DFT results

Formula	Symmetry	Case	Functional	Result
SrMo2(PO4)3	R-3c	-	r²SCAN	atomic volume 13.9 Å^3/atom
Ca3Mg2Cu2Sb4	P-3m1	(10-11) surface, ending in Cu over Sb, Ca, Mg and Sb	r2SCAN+rVV10	calculated surface band gap 0.32 eV